Cs3AgF4 (Immm), (100) surface, 10.1 Å film by HSE -> E_vac − E_VBM 4.3 eV
Sc2BiSbTe6 (Pm), sheet, 1 layer by TM (remark: doubtful) -> E_vac − E_VBM 4.7 eV
Be1 N2 O1 Sr3 (110) (P4/mmm), 5.3 Å film by HSE -> E_vac − E_VBM 3.2 eV
La2 Lu1 O6 Sc1 (11-20) (P3m1), 7.4 Å film by GGA-PBEsol -> E_vac − E_VBM 4.2 eV
cadmium telluride (100) (Pmmn), 11.5 Å film by GGA-PBEsol -> E_vac − E_VBM 5.4 eV; vs experimental value: CdTe (F-43m): ionisation energy = 5.8 eV
Hf1 S1 Se3 Sn1, neutral S_{Sn} center in a sheet, 24-atom cell by HSE (remark: doubtful) -> E_vac − E_VBM 6.5 eV
Hg1 Te3 Zn2 (010) (Imm2), 6.6 Å film by HSE -> E_vac − E_VBM 5.5 eV
GeSi6C (R3m), (11-20) surface, 3.7 Å film by r²SCAN -> E_vac − E_VBM 5.2 eV
Ag1 In1 Mg2 S4 (010) (Cm), 6.1 Å film by GGA-PBEsol -> E_vac − E_VBM 5.3 eV
Mg1 Pb2 S2 Se1 (11-20) (P3m1), 8.1 Å film by r2SCAN+rVV10 -> E_vac − E_VBM 5.2 eV
Cu1 S2 Y1 (11-20) (P3m1), 7.7 Å film by GGA-PBEsol -> E_vac − E_VBM 4.5 eV
Ba2SeTe (P4/mmm), (110) surface, 13.5 Å film by TASK -> E_vac − E_VBM 4.4 eV
Be1 F3 Rb1 (001) (P212121), 6.3 Å film by r²SCAN -> E_vac − E_VBM 7.7 eV
ordered CdS0.2Te0.8 (010) (Cm), 6.8 Å film by r2SCAN+D4 -> E_vac − E_VBM 5.6 eV
Mn1 Pt2 Se6, ultrathin sheet by GGA-PBEsol -> E_vac − E_VBM 5.4 eV
Bi1 Cu1 S3 Sr1 (010) (P21/m), 3.9 Å film by GGA-PBEsol -> E_vac − E_VBM 4.5 eV